Computed values

SevenNet-0 (machine-learned potential) gives Ga1 O3 Sc1 [C2/m] an E_form of -2.75 eV/atom.
PBE gives In7BAs8 [Pmm2] (remark: doubtful: it includes the strain energy of another functional's geometry) an E_form of -0.10 eV/atom.
PBEsol gives Ba2 Hf1 O6 Zr1 [P4/mmm] an E_form of -3.47 eV/atom.
PET-OMat-S (machine-learned potential) predicts that Cr2Se3 [R-3] has an E_form of -0.52 eV/atom. Measurements on Cr2Se3 (phase not stated) find a formation enthalpy of -268 kJ/mol (derived from transport rate data, chemical transport rates).
PET-OMat-S (machine-learned potential) gives Cr1 Mo1 P4 Ta2 [P3m1] an E_form of -0.72 eV/atom.
r2SCAN gives MnCoPt6 [Pmm2] (remark: doubtful: it includes the strain energy of another functional's geometry) an E_form of -0.22 eV/atom.
PBE predicts that Co1 Ni1 Pd1 Pt1 [Pmmm] (remark: doubtful: it includes the strain energy of another functional's geometry) has an E_form of 0.01 eV/atom.
PBEsol gives Al5 B2 P7 [R3m] an E_form of -0.31 eV/atom.
PBE+D3(BJ) predicts that Ca3 La3 Sn2 [Pmmm] (remark: doubtful: it includes the strain energy of another functional's geometry) has an E_form of -0.46 eV/atom.
PBEsol predicts that Au4 P10 Pb1 [R3m] has an E_form of -0.12 eV/atom.
SCAN gives Ge2 Pt1 [Pnnm] (remark: doubtful: it includes the strain energy of another functional's geometry) an E_form of -0.48 eV/atom.
r2SCAN predicts that a 2D slab of ordered W₀.₅Mo₀.₅Te₂ (remark: doubtful: it includes the strain energy of another functional's geometry) has an E_form of -0.19 eV/atom.